Calculated properties

1. hcp cadmium metal [P63/mmc, hexagonal]: PET-MAD-S 1.6 (machine-learned potential) (remark: doubtful: it relaxed to a cell whose proportions differ from the given one's by over 8%; without LO-TO splitting) highest phonon wavenumber at q = 0 (without LO–TO splitting) 88 1/cm
2. monoclinic sodium hydroxide, ε_[010] = +1.5%, uniaxial: GGA-PBEsol lowest zone-center optical phonon frequency (negative if imaginary) -343.9 1/cm